DFT results

Q: What does r²SCAN ΔSCF on r²SCAN+rVV10 geometries give for a surface Zn atom (bonded to 3 O, and to F of the adsorbate; 0.1 Å above the adsorbate-free surface's top heavy atom; Zn-O 1.96 to 2.09 Å, Zn-adsorbate F 1.90 Å) beside reacted NF3 (split into FN (on O) and 2 × F (on Zn)) on ZnO(10-10) (wurtzite, clean surface) (adsorbed at an areal density of 0.75/nm²) (remark: its lab check passed, but had no case like this; other products may be lower)?
A: The Zn 2p3/2 CLS relative to the substrate component is 0.73 eV, the ΔBE_initial(Zn 2p3/2) vs. substrate peak is 0.35 eV and the final-state term of ΔEB(Zn 2p3/2) relative to the substrate peak is 0.38 eV.